[ωB97X-D3(BJ)] gaseous PtF(acac)⁻, doublet, anion of: (acetylacetonato)fluoroplatinum: Pt–F separation = 1.994 angstrom, distance from the Pt centre to the nearest ligand O atom = 2.044 angstrom, longest centre–ligand distance r_max(Pt–O) = 2.249 angstrom, smallest angle between Pt–F and Pt–O bonds at the same Pt atom = 98 degrees, ∠(F–Pt–O)_max = 173 degrees, oxygen–platinum–oxygen angle = 89 degrees